When the F-43m phase of GaAs with Te-for-As substitution at 6.25% of the As positions (doping level 1.4×10²¹ cm⁻³) (periodic array of neutral dopants, at the undoped r2SCAN lattice, no spin-orbit coupling) is calculated with TASK on r²SCAN geometries (remark: not checked against measurements), the number of free electrons donated by each dopant atom is 1.
When a Zn atom (bonded to 4 O; 3.88 Å from the defect) at an O vacancy (charge +2; the missing O was bonded to 1 In, 2 Ga and 1 Zn; nearest metals Ga at 2.1 Å, Ga at 2.2 Å, In at 2.7 Å, Ga at 3.0 Å and Zn at 3.1 Å) in amorphous 2:1:1 indium-gallium-zinc oxide is calculated with r²SCAN (remark: such values missed their lab check; a learned potential made the glass; includes a lasting rearrangement of the glass), the electric quadrupole interaction constant C_Q(⁶⁷Zn) is 19.9 MHz and the η (EFG) is 0.76.
We ran HSE06//r²SCAN+rVV10 on the removal of one surface atom as SiBr4(g) on bare buckled-dimer Si(100), p(2×2) cell, following bromine adsorption to 5.1 × 10¹⁴ cm⁻² (1.18 nm² cell) (remark: not checked against measurements; an upper bound) and found that its energy required for removal at the least strongly held site found, any ligands being taken from the surface is 5.78 eV.
We ran r²SCAN + Kubo-Greenwood on PBEsol geometries on silicon atoms randomly occupying zirconium lattice sites in ZrN (zirconium nitride) [Fm$\bar{3}$m, cubic] (2.9 per 100 lattice sites, or 6% of the Zr sites, atoms at rest, averaged over directions) (remark: not checked against measurements) and found that its electrical resistivity in the T → 0 limit is 31.7 μΩ cm and its ratio of residual resistivity ρ$_{0}$ to defect content is 11 μΩ cm per % of sites.
We ran r²SCAN ΔSCF on r²SCAN+rVV10 geometries on a C atom (bonded to 2 H and 2 C; one of 2 alike) of intact adsorbed Ru(EtCp)2 on bare monoclinic HfO2(-111) (coverage 0.76 per nm²) (remark: not checked against measurements) and found that its core-level C 1s binding-energy shift (relative to C bonded to 2 H and 2 C in gaseous Ru(EtCp)2) is -0.01 eV, its initial-state part of the C 1s shift (relative to C bonded to 2 H and 2 C in gaseous Ru(EtCp)2) is 0.83 eV and its final-state (screening) part of the C 1s shift (relative to C bonded to 2 H and 2 C in gaseous Ru(EtCp)2) is -0.84 eV.
When a free-standing (11-20) film of 10 cation layers cut from wurtzite (P63mc) AlN (in-plane lattice relaxed, with areas as cut, bare) is calculated with r²SCAN+rVV10 (remark: not checked against measurements), the mid-film polar off-centering as a proportion of bulk, measured along the bulk off-centering direction is 100 %, the mid-film cation–anion polar displacement (in-plane magnitude) is 0.588 Å and the out-of-plane cation–anion polar displacement magnitude δ$_{⊥}$ at the film center is 0.000 Å.
When the gas-phase reaction Ir(EtCp)(chd) + NH3 → Ir(NH2)(chd) + EtCpH (chd: 1,3-cyclohexadiene) is calculated with transition-state theory on ωB97M(2)//PBE0-D3(BJ) (remark: not checked against measurements; the saddle lies below the separated products; the barrier from the reactants' complex may be much higher), the log10(k′/s⁻¹), with k′ the pseudo-first-order rate constant at 100 Pa co-reactant and 200 °C is -17.6, the log10(k′/s⁻¹), with k′ the pseudo-first-order rate constant at 100 Pa co-reactant and 300 °C is -14.2 and the log10(k′/s⁻¹), with k′ the pseudo-first-order rate constant at 100 Pa co-reactant and 400 °C is -11.7.
When the Al(CH$_{3}$)$_{3}$F* + TaF$_{4}$* → Al(CH$_{3}$)$_{2}$F* + Ta(CH$_{3}$)F$_{4}$* step on the (110) surface of Al$_{3}$Ta with Al termination is calculated with r²SCAN+rVV10//rev-vdW-DF2 (remark: this method puts whole depositions too far uphill), the Δ$_{r}$E for separately adsorbed species is -0.67 eV.
When the gas-phase dissociative ionization e⁻ + Cu(hfac)(vtms) → Cu(vtms)⁺ (rearranged) + hfac + 2 e⁻ (hfac: hexafluoroacetylacetonato, vtms: vinyltrimethylsilane) is calculated with B2GP-PLYP-D3(BJ)//ωB97X-D3(BJ) (remark: not checked against measurements), the thermodynamic threshold energy at 0 K is 10.91 eV.
When the gas-phase ligand-exchange reaction TaBr$_{5}$ + SiH$_{2}$Cl$_{2}$ → TaHBr$_{4}$ + SiHBrCl$_{2}$ is calculated with ωB97X-D3(BJ), the entropy of the singlet transition state relative to the separated reactants at 298 K and 1 bar is -178.1 J/(mol K) and the zero-point energy correction to the activation enthalpy from separated reactants (singlet pathway) is 3.5 kJ/mol.
We ran RPBE on r²SCAN geometries on Cu at an Nb site in a-NbN (mean over sites) (remark: not checked against measurements; a learned potential made the glass) and found that its ΔE$_{sub}$, reference: bulk Cu, bulk Nb is 2.19 eV.
When the reaction GaMe3 → GaMe2* + Me* (dissociative adsorption) on bare β-Si3N4(0001) (1.50 nm² cell) is calculated with r²SCAN+rVV10, the calculated HOMO–LUMO gap of the thin slab before reaction (including surface states) is 2.87 eV and the calculated energy gap of the thin slab including surface states with the products bound to the surface is 2.78 eV.